According to HSE06+SOC, Zn0.375Cd0.625Se/Zn0.5625Cd0.125Mg0.3125Se0.375Te0.625 on InP(001) has a conduction-band edge of Zn₀.₅₆₂₅Cd₀.₁₂₅Mg₀.₃₁₂₅Se₀.₃₇₅Te₀.₆₂₅ above that of Zn₀.₃₇₅Cd₀.₆₂₅Se of 0.833 eV, a valence-band edge of Zn₀.₃₇₅Cd₀.₆₂₅Se above that of Zn₀.₅₆₂₅Cd₀.₁₂₅Mg₀.₃₁₂₅Se₀.₃₇₅Te₀.₆₂₅ of -0.488 eV, a theoretical bandgap of Zn₀.₃₇₅Cd₀.₆₂₅Se of 1.62 eV and a theoretical bandgap of Zn₀.₅₆₂₅Cd₀.₁₂₅Mg₀.₃₁₂₅Se₀.₃₇₅Te₀.₆₂₅ of 1.96 eV.
According to dielectric-dependent PBE0, the amorphous Al₀.₆La₀.₄O₁.₅–GaN interface (remark: a learned potential made the glass) has a theoretical electronic band gap of the insulating layer of 6.32 eV.
According to r²SCAN+rVV10, Ag(111) on a WS₂(0001) substrate (remark: this method failed a lab check: work of separation) has a work of interfacial separation of 0.630 J m⁻².
According to r²SCAN+rVV10, hexagonal NbN(10-10) on a PbTe(100) substrate (remark: this method failed a lab check: work of separation) has a work of interfacial separation of 0.544 J m⁻².
At the r²SCAN+rVV10 with HSE06 band edges level, F-43m BP(111)B on Pnma BaCO3(001) shows a valence-band edge of BP above that of BaCO₃ of 2.65 eV and a conduction-band edge of BP above that of BaCO₃ of -1.66 eV.
According to r²SCAN+rVV10 with HSE06 band edges, BeTe(110) with a ThNi₂(10-10) overlayer (remark: this method failed a lab check: a barrier's change between two metals on one substrate) has an n-type Schottky barrier height of 1.17 eV and a p-type Schottky barrier height of 1.22 eV.
According to r2SCAN meta-GGA, TiAl on AlSb(001) has an interfacial energy σ of 0.981 J m⁻².
At the r²SCAN+rVV10 level, Cd(0001) on top of ZnF₂(110) (remark: this method failed a lab check: a work of adhesion's change between two substrates) shows a work of separation (WoS) of 0.580 J m⁻², a work of adhesion (capped at twice the metal surface energy) of 0.585 J m⁻² and a contact angle (CA) of 74.2 °.
According to r²SCAN+rVV10, Hf₃Ge₂(100) on a Cu₃Au(110) substrate has a work of interfacial separation of 3.28 J m⁻², a d_min (film–substrate) of 2.55 Å and a Φ(Hf₃Ge₂) − Φ(Cu₃Au) of -1.37 eV.
According to HSE06+SOC, Al0.3125Ga0.6875As/In0.1875Ga0.8125As0.75P0.25 on GaAs(001) has a conduction-band edge of In₀.₁₈₇₅Ga₀.₈₁₂₅As₀.₇₅P₀.₂₅ above that of Al₀.₃₁₂₅Ga₀.₆₈₇₅As of -0.298 eV, a valence-band edge of Al₀.₃₁₂₅Ga₀.₆₈₇₅As above that of In₀.₁₈₇₅Ga₀.₈₁₂₅As₀.₇₅P₀.₂₅ of -0.106 eV, a theoretical bandgap of Al₀.₃₁₂₅Ga₀.₆₈₇₅As of 1.72 eV and a theoretical bandgap of In₀.₁₈₇₅Ga₀.₈₁₂₅As₀.₇₅P₀.₂₅ of 1.31 eV.
According to r²SCAN+rVV10, Hf(0001) on a NiTe₂(0001) substrate has a work of interfacial separation of 2.52 J m⁻², a d_min (film–substrate) of 2.78 Å and a Φ(Hf) − Φ(NiTe₂) of -0.0863 eV.
According to r²SCAN with HSE06 band edges, the Zr/Cd₂SeTe(110) metal-semiconductor junction (remark: this method failed a lab check: a barrier's change between two contacts on one III–V crystal; this method failed a lab check: a barrier's change between two nitrides or other such compounds on Si or Ge) has an n-type Schottky barrier height of -0.284 eV and a p-type Schottky barrier height of 1.38 eV.
At the r²SCAN+rVV10 level, Cu₂O(110) on a NaBr(110) substrate shows a work of interfacial separation of 1.14 J m⁻², a d_min (film–substrate) of 2.26 Å and a dipole potential step across the interface of 0.987 eV.
According to r²SCAN+rVV10 with HSE06 band edges, a film of OsP₂(101) on orthorhombic SrZrO₃(010) has a valence-band edge of OsP₂ above that of SrZrO₃ of 2.82 eV and a conduction-band edge of OsP₂ above that of SrZrO₃ of -1.11 eV.
At the r²SCAN with hybrid band edges level, the amorphous Ca₀.₈Hf₀.₂O₁.₂–GaN interface (remark: a learned potential made the glass; this method failed a lab check: barrier for electrons) shows an electron barrier height of 1.35 eV.
According to r²SCAN+rVV10 with HSE06 band edges, a film of MoSe₂(0001) on SrCO₃(100), lattice match 2 has a valence-band edge of MoSe₂ above that of SrCO₃ of 1.92 eV and a conduction-band edge of MoSe₂ above that of SrCO₃ of -3.08 eV.